Within DFT (r2SCAN), Bi₄Gd₄CaO₁₃ (C2/m) is found to have an energy of formation of -2.5 eV per atom.
Within r2SCAN+rVV10, LaRbGeSeS₃ (P2₁) is found to have an energy of formation of -1.5 eV per atom.
Within DFT (r2SCAN), Zr₁₀Cs₂Se₁₅ (P321) is found to have an energy of formation of -1.5 eV per atom.
W₃HfCu₄O₁₆ (P1) was studied in DFT (r2SCAN), where its energy of formation equals -1.8 eV per atom.